Computed values

When coherently strained V on W(100) (2 ML) is calculated with r2SCAN+rVV10 (remark: the slab's magnetism may be an artefact), the work function is 3.65 eV, the shortest distance from the first layer to substrate W is 2.69 Å, the Bader charge per atom of the first layer is 0.37 e, the magnitude of the top layer's Hirshfeld spin moment per atom is 1.95 μB and the top layer's d-band centre relative to the Fermi level is 1.05 eV.
We ran r2SCAN+rVV10 on coherently strained Co on Rh(111) (2 ML) (remark: the slab's magnetism may be an artefact) and found that its work function is 4.49 eV, its shortest distance from the first layer to substrate Rh is 2.57 Å, its Bader charge per atom of the first layer is 0.19 e, its magnitude of the top layer's Hirshfeld spin moment per atom is 1.95 μB and its top layer's d-band centre relative to the Fermi level is -1.72 eV.